First-principles data

Within DFT (r2SCAN), In$_2$Mg$_4$Sr$_3$ (#12) is found to have a bandwidth of hyperbolic dispersion of 0.00 eV and a mean imaginary part of the interband dielectric function from 800 to 2500 nm of 42.

Pd$_5$LaCaP$_2$ (#123) was studied in DFT (r2SCAN), where its bandwidth of hyperbolic dispersion equals 0.00 eV and its mean imaginary part of the interband dielectric function from 800 to 2500 nm equals 36.